Calculated properties

LaSe2Br2 (P-1, no. 2) by r2SCAN+rVV10 -> energy above hull 91 meV/atom, cohesive energy 4.06 eV/atom, density 4.69 g/cm³
SrPbSiO4 (P212121) by r2SCAN -> elastic constant (C11) 126 GPa, elastic constant (C12) 35.6 GPa, elastic constant (C13) 53.6 GPa, elastic constant (C22) 121 GPa, elastic constant (C23) 39.8 GPa, elastic constant (C33) 150 GPa
AuRu5Y6 (Immm, no. 71) by r2SCAN -> energy of formation -0.42 eV/atom
SnZnIrRh (F-43m, no. 216) by r2SCAN (remark: elastically unstable) -> elastic constant (C11) 184 GPa, elastic constant (C12) 219 GPa, elastic constant (C44) 88.8 GPa
GaSc3 (Immm, no. 71) by r2SCAN -> absorption of a small sphere in water (400 to 700 nm) 18 μm²/μm³, absorption of a small sphere in water (700 to 1350 nm) 6.3 μm²/μm³
YScNi2Zn (Imm2) by r2SCAN -> permittivity at 633 nm (ε1) -1.9, permittivity at 633 nm (ε2) 18
TlRb3Cs2Br6 (C2/m, no. 12) by r2SCAN+rVV10 -> energy above hull 30 meV/atom, cohesive energy 3.08 eV/atom, density 4.01 g/cm³, formation energy with spin-orbit coupling -1.791 eV/atom
GaZrPd2 (Pmmn, no. 59) by r2SCAN -> volume 16.3 Å³/atom